First-principles data

[r²SCAN] CaLuGaSi (Amm2): DOS near EF (about ±0.2 eV) = 0.611 states/eV per atom, unscreened plasma energy averaged over polarisation directions = 3.144 eV, (ρλ)_avg over directions = 18.48 10⁻¹⁶ Ω m²
[rev-vdW-DF2] Zr2Ir (I4/mcm): DOS near EF (about ±0.2 eV) = 1.198 states/eV per atom
[HISS] hcp In (P63/mmc): DOS near EF (about ±0.2 eV) = 0.407 states/eV per atom, average Fermi velocity = 16.10 10⁵ m/s
[HISS] Zr2RuAl3 (R-3m): DOS near EF (about ±0.2 eV) = 0.524 states/eV per atom
[MGGAC] Rb2CdF6 (Fm-3m) (remark: doubtful: a missing or small moment may come from starting with too little spin, or none): DOS near EF (about ±0.2 eV) = 0.992 states/eV per atom
[PBEsol] ordered Ta0.25Nb0.75 (Cmcm): DOS near EF (about ±0.2 eV) = 1.431 states/eV per atom, shear modulus (VRH average) = 43.41 GPa, modulus of elasticity (Hill average) = 121.0 GPa, ν (Hill average) = 0.394, polycrystalline longitudinal sound velocity = 4.774 km s⁻¹, transverse elastic wave velocity in the polycrystal = 1.997 km s⁻¹
[PBEsol] MgRuIn (Pmmm): DOS near EF (about ±0.2 eV) = 0.703 states/eV per atom, average Fermi velocity = 4.123 10⁵ m/s, shear modulus (VRH average) = 48.95 GPa, modulus of elasticity (Hill average) = 125.4 GPa, ν (Hill average) = 0.281, polycrystalline longitudinal sound velocity = 4.933 km s⁻¹
[HSE06] MnAu5 (P-62m), +6.75% [0001]/[1-100] shear strain: DOS near EF (about ±0.2 eV) = 0.261 states/eV per atom, DOS spin polarization near EF = -12.08 %, maximum site-projected spin moment = 4.609 μB, strain energy per atom = 5.124 meV atom⁻¹, shear stress = 1.542 GPa